Simulation summary

PBEsol+DMFT run on IrRh2Ni5 (I4/mmm), neutral Ir vacancy, 32-atom cell finished: largest lasting moment of a d shell in the paramagnet = 0.362 μB, largest instantaneous moment of a d shell = 1.251 μB
PBEsol+DMFT run on MnCo2Se6 (C2/m), sheet, 2 layers finished: largest lasting moment of a d shell in the paramagnet = 3.065 μB, largest instantaneous moment of a d shell = 3.318 μB